clean ruthenium (0001) surface, reaction HfI4 → HfI3* + I* at a full inhibitor layer of pyridine (bound by pyridine → pyridine*; 2.5 per nm²), less one molecule per cell,, 1.57 nm² supercell
functional: r2SCAN+rVV10
remark: other bonds change too; the inhibitors move aside, over an unknown barrier
Hf–I distance between the reacting atoms in the transition state: 3.71 Å
I–Ru distance between the reacting atoms in the transition state: 2.75 Å

strontium- and hafnium-codoped wurtzite AlN, with 8.33% and 8.33% of cation sites occupied, respectively, fully relaxed Al40Sr4Hf4N48 supercell, one special quasi-random structure
functional: LDA
remark: the same calculation in r2SCAN+rVV10 missed its lab check
high-frequency relative permittivity ε_∞ perpendicular to c: 5.07
ε_∞,∥: 5.30

glassy Ga2O3, O atom (bonded to 3 Ga; 3.30 Å from the defect) at an O vacancy (charge 0; the missing O was bonded to 3 Ga; nearest metals Ga at 1.4 Å, Ga at 1.6 Å, Ga at 2.1 Å, Ga at 3.0 Å and Ga at 3.4 Å)
functional: HSE06 on r2SCAN geometries
remark: such values missed their lab check; a learned potential made the glass
C_Q(¹⁷O): 6.36 MHz

single gas-phase pair of neutral Al and Se atoms, lowest electronic state found, unrestricted calculation
functional: scalar-relativistic MP2
remark: unlike r2SCAN's
N_α − N_β at R = 0.3 Å: 1
N_α − N_β at R = 0.35 Å: 1

4H-SiC, As at the C position (As_C), 4H, hex. C site, net charge +1, 1E+20 defects/cc, excl. free-carrier scattering, orientation avg.
functional: HSE06 (partly with r2SCAN force constants) + T-matrix and Boltzmann transport
remark: the same calculation in r2SCAN missed its lab check on dopants that give free carriers
κ_lat at 300 K with the defects modeled as pure mass disorder: 209 W/(m K)

gas-phase reaction SiCl3(CH2CH2CH3) + Si(OH)(OSiH3)3 → SiCl2(OH)(CH2CH2CH3) + SiCl(OSiH3)3, second reactant: a molecular model of a lone silanol; surface modeled: silica
functional: ωB97X-D3(BJ)
length of the reacting Si–Cl bond in the first reactant: 2.04 Å
MBO(Si–Cl) for the reacting bond in the first reactant: 1.20
q(Si) (Hirshfeld, reactant 1): 0.36 e
length of the silicon–oxygen bond that reacts in the second reactant: 1.63 Å
second-reactant Mayer bond order for the Si–O bond that undergoes reaction: 1.34
q_Hirshfeld(Si) at the reaction site in reactant 2: 0.61 e

SiH2 adsorbed on amorphous SiO2 with 4.1 OH per nm², coverage 0.69 per nm², intact
functional: r2SCAN+rVV10
remark: one small patch, and a learned potential made the glass; the surface is metastable, as it has a lower form; at best metastable, as a reacted form is lower in r2SCAN+rVV10
net charge of the adsorbed species by Bader partitioning: 0.13 e
vacuum level shift upon adsorption: 0.31 eV

the aqueous cleavage of the Si-O bond of Si(OH)2-O in the ring Si(OH)2O(SiH2O)3 (a cluster model of SiO2) by water (helped by H3PO4), 3 further explicit waters, etchant at 1 mol/L, associative path
functional: ωB97M-V/SMD//B3LYP-D4
remark: this method missed its lab check
electronic energy of the post-reaction complex with respect to the separated reactants: -37.8 kJ mol⁻¹

Si(110) bearing one H per top Si atom, following adsorption of 1.6 H per nm², removal of one surface atom as SiH2(g), 1.25 nm² surface cell
functional: rev-vdW-DF2//r2SCAN+rVV10
remark: not checked against measurements; a rebuilt layer, which a real surface needn't reach; an upper bound
energy required for removal at the least strongly held site found, any ligands being taken from the surface: 3.42 eV

vapor-phase conversion of CuCl and Al(CH3)3 into Cu(CH3) and Al(CH3)2Cl by exchange of ligands
functional: CCSD(T)//ωB97X-D3(BJ)
remark: not checked against measurements
enthalpy of reaction at 298 K: -33.6 kJ mol⁻¹

orthorhombic Lu7Te (Cmcm), r2SCAN-relaxed structure, a < b < c
functional: HSE06 + Boltzmann transport with a constant mean free path
remark: the same calculation in r2SCAN missed its lab check; a lower, magnetic state may exist; so anisotropic that a polycrystal's value can lie far from the mean
ordinary low-field Hall coefficient R_H for B ∥ a at 295 K (negative for electrons): -2.37 ×10⁻¹⁰ m³/C
ordinary R_H (B ∥ b, B → 0, 295 K): -1.63 ×10⁻¹⁰ m³/C
ordinary part of the weak-field Hall coefficient at 295 K for H//c (R_H < 0 if electron-like): -4.92 ×10⁻¹⁰ m³/C
ordinary R_H at 295 K (low-field limit, directional average, negative if electron-like): -2.97 ×10⁻¹⁰ m³/C

hexagonal GaN (P63mc), (11-20) prismatic stacking fault, fault vector 1/2[1-101], fault spacing 30 Å
functional: TASK on r2SCAN geometries
remark: not checked against measurements
calculated bandgap narrowing: 0.096 eV
valence band maximum relative to that of the perfect crystal: 0.084 eV
conduction band minimum relative to that of the pristine bulk: -0.011 eV

parallel-stacked PtSe2 (top)/HfSe2 (bottom) bilayer in the AbC BcA configuration, stacking sequence read from the bottom up, capital letters denote anions, lattice-matched by strain
functional: optB86b-vdW
remark: not checked against measurements
valence band maximum with respect to the top-surface vacuum level: -5.627 eV
CBM energy referenced to the top-surface vacuum level: -5.173 eV

clean α-Al2O3(0001) surface, reaction HfCl3* → HfCl2* + Cl* (further dissociation; following HfCl4 → HfCl3* + Cl*; the grafted Hf is bonded to three O of the surface), 1.37 nm² surface cell
functional: ωB97M-V//r2SCAN+rVV10
remark: not checked against measurements; a lower path may exist
activation energy from the start of the reaction path: 2.60 eV
E_a,rev: 0.93 eV

trigonal Nb2N (P-31m), diffusion of interstitial H, highest saddle point for diffusion in the (001) plane, H coordinated by 3 Nb and 1 N
functional: r2SCAN
remark: rough, from a coarse k-mesh
relaxation volume: 2.4 Å³

tetragonal Sc2RuIn (P4/mmm), monocrystalline, zero surface specularity, mean over crystallographic orientations
functional: r2SCAN + a Boltzmann size-effect model
remark: not checked against measurements; its bulk resistivity comes from a calculation that missed its lab check
295 K resistivity of a square nanowire, 5 nm × 5 nm cross-section: 58.3 μΩ cm
295 K resistivity of a square nanowire, 10 nm × 10 nm cross-section: 36.2 μΩ cm
295 K resistivity of a square nanowire, 20 nm × 20 nm cross-section: 25.1 μΩ cm
295 K resistivity of a square nanowire, 50 nm × 50 nm cross-section: 18.6 μΩ cm